First-principles data

According to LDA, the (110) face of yttrium scandium indium nitride YScInN₃ (I4mm, tetragonal) (9.4-Å-thick slab) has an ionization energy of 4.1 eV. According to r2SCAN, the (110) B1 AgCl surface (9.6-Å-thick slab) has an ionization energy of 5.8 eV. When AgCl (Fm-3m) is measured, the ionisation energy is 7.55 eV (UPS).